Calculated properties

We ran SCC-DFTB (tight binding) on C (carbon) (space group C2/m) (uniaxial strain ∥ [100]: +1%) and found that its average electron effective mass is 0.84 m_0. Experimentally, unstrained C (diamond, Fd-3m) has an electron mass of 0.386 m_e (single crystal, conductivity, time-resolved cyclotron resonance). We ran rVV10 on C3H6N8 (space group P-1) (at 1 gigapascals) (remark: doubtful) and found that its average electron effective mass is 4.28 m_0. We ran r²SCAN+D3(BJ)-ATM on Lu2ScAlO6 (space group C2/m) (+1.5% uniaxial strain along [010]) and found that its average electron effective mass is 0.61 m_0. When CoPS (space group P21/c) is calculated with mBJ, the average electron effective mass is 1.51 m_0. When CsHS (cesium bisulfide) (space group P2_1/m) (in the CsHSe lattice) is calculated with PBEsol, the average electron effective mass is 0.38 m_0. When C2N2Te3 (space group Pnma) ((100) in-plane biaxial strain of +2.4%) is calculated with r²SCAN+D3(BJ), the average electron effective mass is 0.63 m_0. We ran PBEsol on CuMnO2 (space group P-1) ((001) in-plane biaxial strain of -1%) and found that its average electron effective mass is 0.83 m_0. We ran r2SCAN on ZnIn2Se4 (zinc indium selenide) (space group P-42m) and found that its average electron effective mass is 0.14 m_0. We ran HSE06+D3(BJ) on C8H12P4 (space group P-1) (at 3 gigapascals) (remark: doubtful) and found that its average electron effective mass is 1.34 m_0. When YLiO2 (space group P63/mmc) is calculated with PBEsol, the average electron effective mass is 0.50 m_0. When Na4CdAs2 (space group R-3m) ((0001) in-plane biaxial strain of +1.2%) is calculated with optB88-vdW (remark: doubtful: the differences between the cells may be largely numerical noise or rounding), the average electron effective mass is 0.14 m_0. We ran LDA on CN (space group Pnnm) (at 8 gigapascals) (remark: doubtful: the k-points may have missed a band edge, or a crossing of bands) and found that its average electron effective mass is 1.03 m_0. We ran HISS on triclinic magnesium pyrovanadate (remark: doubtful) and found that its average electron effective mass is 4.66 m_0. We ran PBEsol on CdBH5 (space group C2/c) (ε_biax = -1.5% in the (001) plane, all other strains zero) and found that its average electron effective mass is 0.54 m_0. We ran r2SCAN on Cs2NpCl6 (space group Fm-3m) (remark: doubtful) and found that its average electron effective mass is 4.07 m_0. When ordered HgGaS1.5Se0.5 (space group R3m) is calculated with HSE06+D3(BJ), the average electron effective mass is 0.12 m_0.